DFT results

HSE06 on r²SCAN geometries run on Be-doped cubic BN (F-43m) with 1.56% of the B sites substituted (1.3×10²¹ cm⁻³), neutral dopants arranged periodically, fixed undoped r2SCAN cell, without spin-orbit interaction (remark: this method missed its lab check) finished: optical effective mass of the holes = 0.726 m_e, unscreened plasma energy = 1.59 eV
r²SCAN+rVV10 run on CH₂-bridged OSG (SiCOH) with CH₂ at 25% of the bridging sites (modeled as Si₃₂C₁₆O₄₈H₃₂), reaction Si-C + HBr → Si-Br + H-C of one molecule with one Si-C bond, product state for one representative 1.84 Å Si–C bond, attacked Si initially coordinated by 3 O and 1 C, leaving C by 2 H and 2 Si at 110°, 110° and 110° to that bond (remark: the glass is a bond-switching model) finished: distance from the attacked Si to the leaving C = 3.59 Å, distance from the attacked Si to the molecule's Br = 2.25 Å, distance from the molecule's Br to the transferred H = 3.23 Å, distance from the leaving C to the transferred H = 1.10 Å